[PET-OMat-S (machine-learned potential)] trigonal Al5NiPt4 (space group P3m1): wavenumber of the lowest-lying optical phonon at the Brillouin zone centre (negative if imaginary) = 23.14 cm⁻¹
[LAK] cubic Hg4N12P6S (space group I-43m): calculated minimum vertical band gap = 2.576 eV